Computed values

We ran PBEsol+DMFT on CrLaH₆ in No. 166 and found that its largest lasting moment of a d shell in the paramagnet is 3.155 μB and its largest instantaneous moment of a d shell is 3.353 μB.